DFT results

MoC (P6̄m2), Hf diffusion via vacancies, Mo-site substitutional–vacancy pair, vacancy also on the Mo site by optB86b-vdW on r²SCAN geometries (remark: the same calculation in r2SCAN missed its lab check) => extrinsic diffusion activation energy (fixed vacancy concentration) 2.66 eV